DFT results

surface reaction CH₃CO_ads → CH₃C_ads + O_ads on single-crystal Co(0001) | harmonic transition-state theory on r²SCAN+rVV10//rev-vdW-DF2 (remark: the same calculation in rev-vdW-DF2 missed its lab check on barriers) | log10 of the forward rate coefficient in s⁻¹ at 200 °C: 6.2 | log10 of the forward rate coefficient in s⁻¹ at 300 °C: 7.4 | log10 of the forward rate coefficient in s⁻¹ at 400 °C: 8.2 | log10(k_rev/s⁻¹) at 300 °C, per site at unit coverages: 2.8
amorphous carbon-doped silicon oxide (SiCOH) with a methyl/Si molar ratio of two thirds (represented by Si₂₇C₁₈O₄₅H₅₄), reaction Si-O + HF → Si-F + H-O of one molecule with one Si-O bond, at one 1.63 Å bond picked as typical, with the attacked Si bonded to 3 O and 1 C, and the leaving O to 2 Si at an angle of 148° to the bond | PBE0-D3(BJ) on r²SCAN+rVV10 geometries (remark: not checked against measurements; the glass is a bond-switching model) | energy of the unreacted molecule adjacent to the bond vs. the isolated molecule and guest-free glass: 0.40 eV